Computed values

Within DFT-HSE06, hexagonal N4ScTi3 (P63/mmc, hexagonal) is found to have an E_f of -1.86 eV atom⁻¹. Within DFT-PBEsol, TlSe-type GaInSe2 (ε_biax = +3.6% in the (001) plane) is found to have a strain energy Es of 11.09 meV per atom and a mean in-plane stress σ∥ (positive = tensile) of 1.871 GPa. tetragonal AsCsK2O4 (I-42m, tetragonal) (+1% uniaxial deformation along [110]) was studied in DFT-HSE06, where its mean transverse strain ε_trans equals -0.447 %. Within DFT-r2SCAN, monoclinic InO4Os (P21/c, monoclinic) is found to have a near-Fermi-level density of states (DOS, window half-width ≈ 0.4 eV) of 0.277 states/eV per atom, a spin polarisation near the Fermi level of 6.58 % and a maximum atom-resolved spin moment of 1.835 Bohr magnetons. Co4Cu5Ni (P2/m) was studied in EAM (force field), where its bulk modulus B0 equals 146 GPa. tetragonal Cd8Mg (I4/mmm, tetragonal) was studied in DFT-HSE06, where its E_f equals -0.02 eV atom⁻¹. Within DFT-HSE06, monoclinic C5MoVZr3 (Cm, monoclinic) is found to have a near-Fermi-level density of states (DOS, window half-width ≈ 0.2 eV) of 0.237 states/eV per atom. Within DFT-HSE06, rhombohedral Fe4Ga3Zn (R-3m, rhombohedral) (-1.6% uniaxial deformation along [1-100]) is found to have a theoretical energy band gap of 0.00 eV.